transition-state theory on CCSD(T)//PBE0-D3(BJ) run on gas-phase reaction SnMe(NMe2)3 + NH3 → Sn(NH2)(NMe2)3 + CH4 (remark: not checked against measurements; the barrier from the reactants' complex may be much higher) finished: decadic logarithm of the rate per molecule (s⁻¹) at T = 200 °C with 100 Pa of the co-reactant = -16.7, decadic logarithm of the rate per molecule (s⁻¹) at T = 300 °C with 100 Pa of the co-reactant = -13.4, decadic logarithm of the rate per molecule (s⁻¹) at T = 400 °C with 100 Pa of the co-reactant = -10.9
transition-state theory on PBE0-D3(BJ) run on gas-phase reaction TaMe5 + H2O → TaMe4(OH) + CH4 (remark: not checked against measurements; the barrier from the reactants' complex may be much higher) finished: decadic logarithm of the rate per molecule (s⁻¹) at T = 200 °C with 100 Pa of the co-reactant = 1.1, decadic logarithm of the rate per molecule (s⁻¹) at T = 300 °C with 100 Pa of the co-reactant = 1.3, decadic logarithm of the rate per molecule (s⁻¹) at T = 400 °C with 100 Pa of the co-reactant = 1.5
transition-state theory on ωB97M-V//PBE0-D3(BJ) run on gas-phase reaction Al(OtBu)3 + H2O → Al(OH)(OtBu)2 + tBuOH (remark: not checked against measurements; the saddle lies below the separated products; the reactants first form a complex; the barrier from the reactants' complex may be much higher; at the collision or kT/h limit) finished: decadic logarithm of the rate per molecule (s⁻¹) at T = 400 °C with 100 Pa of the co-reactant = 6.9
transition-state theory on r2SCAN-D4//PBE0-D3(BJ) run on gas-phase reaction AlHMe2 + H2O → AlMe2(OH) + H2 (remark: not checked against measurements; the reactants first form a complex; the barrier from the reactants' complex may be much higher) finished: decadic logarithm of the rate per molecule (s⁻¹) at T = 300 °C with 100 Pa of the co-reactant = 6.6, decadic logarithm of the rate per molecule (s⁻¹) at T = 400 °C with 100 Pa of the co-reactant = 6.0
transition-state theory on CCSD(T)//PBE0-D3(BJ) run on gas-phase reaction GaI3 + H2S → GaI2(SH) + HI (remark: not checked against measurements; the barrier from the reactants' complex may be much higher) finished: decadic logarithm of the rate per molecule (s⁻¹) at T = 200 °C with 100 Pa of the co-reactant = -1.7, decadic logarithm of the rate per molecule (s⁻¹) at T = 300 °C with 100 Pa of the co-reactant = -0.9, decadic logarithm of the rate per molecule (s⁻¹) at T = 400 °C with 100 Pa of the co-reactant = -0.4
transition-state theory on PBE0-D3(BJ) run on gas-phase reaction AgCp + H2O → Ag(OH) + CpH (remark: not checked against measurements; the saddle lies below the separated products; the barrier from the reactants' complex may be much higher) finished: decadic logarithm of the rate per molecule (s⁻¹) at T = 200 °C with 100 Pa of the co-reactant = -1.0, decadic logarithm of the rate per molecule (s⁻¹) at T = 300 °C with 100 Pa of the co-reactant = 0.4, decadic logarithm of the rate per molecule (s⁻¹) at T = 400 °C with 100 Pa of the co-reactant = 0.7
transition-state theory on CCSD(T)//PBE0-D3(BJ) run on gas-phase reaction Ga(tBu)3 + HF → Ga(tBu)2F + isobutane (remark: not checked against measurements; the barrier from the reactants' complex may be much higher) finished: decadic logarithm of the rate per molecule (s⁻¹) at T = 200 °C with 100 Pa of the co-reactant = 0.6, decadic logarithm of the rate per molecule (s⁻¹) at T = 300 °C with 100 Pa of the co-reactant = 1.0, decadic logarithm of the rate per molecule (s⁻¹) at T = 400 °C with 100 Pa of the co-reactant = 1.3
transition-state theory on ωB97M(2)//PBE0-D3(BJ) run on gas-phase reaction Rh(acac)3 + HF → RhF(acac)2 + Hacac, acac: acetylacetonato (remark: not checked against measurements; the saddle lies below the separated products; the barrier from the reactants' complex may be much higher) finished: decadic logarithm of the rate per molecule (s⁻¹) at T = 200 °C with 100 Pa of the co-reactant = -8.3, decadic logarithm of the rate per molecule (s⁻¹) at T = 300 °C with 100 Pa of the co-reactant = -6.3, decadic logarithm of the rate per molecule (s⁻¹) at T = 400 °C with 100 Pa of the co-reactant = -4.8
transition-state theory on r2SCAN-D4//PBE0-D3(BJ) run on gas-phase reaction Ir(iPr-amd)3 + H2O → Ir(OH)(iPr-amd)2 + HiPr-amd, iPr-amd: N,N'-diisopropylacetamidinato (remark: not checked against measurements; the saddle lies below the separated products; the barrier from the reactants' complex may be much higher) finished: decadic logarithm of the rate per molecule (s⁻¹) at T = 200 °C with 100 Pa of the co-reactant = -6.4, decadic logarithm of the rate per molecule (s⁻¹) at T = 300 °C with 100 Pa of the co-reactant = -4.9, decadic logarithm of the rate per molecule (s⁻¹) at T = 400 °C with 100 Pa of the co-reactant = -3.9
transition-state theory on ωB97M(2)//ωB97M-V run on gas-phase reaction Cu(hfac)(vtms) + H2 → CuH(vtms) + Hhfac, hfac: hexafluoroacetylacetonato, vtms: vinyltrimethylsilane (remark: not checked against measurements; the saddle lies below the separated products; oxidative addition wasn't searched) finished: decadic logarithm of the rate per molecule (s⁻¹) at T = 200 °C with 100 Pa of the co-reactant = -9.8, decadic logarithm of the rate per molecule (s⁻¹) at T = 300 °C with 100 Pa of the co-reactant = -7.4, decadic logarithm of the rate per molecule (s⁻¹) at T = 400 °C with 100 Pa of the co-reactant = -5.7
transition-state theory on CCSD(T)//ωB97M-V run on gas-phase reaction ZnCl2 + H2O → ZnCl(OH) + HCl (remark: not checked against measurements; the saddle lies below the separated products; the barrier from the reactants' complex may be much higher) finished: decadic logarithm of the rate per molecule (s⁻¹) at T = 200 °C with 100 Pa of the co-reactant = -1.7, decadic logarithm of the rate per molecule (s⁻¹) at T = 300 °C with 100 Pa of the co-reactant = -0.6, decadic logarithm of the rate per molecule (s⁻¹) at T = 400 °C with 100 Pa of the co-reactant = 0.1
transition-state theory on PBE0-D3(BJ) run on gas-phase reaction La(OiPr)3 + H2O → La(OH)(OiPr)2 + iPrOH (remark: not checked against measurements; the saddle lies below the separated products; the reactants first form a complex; the barrier from the reactants' complex may be much higher; at the collision or kT/h limit) finished: decadic logarithm of the rate per molecule (s⁻¹) at T = 400 °C with 100 Pa of the co-reactant = 6.9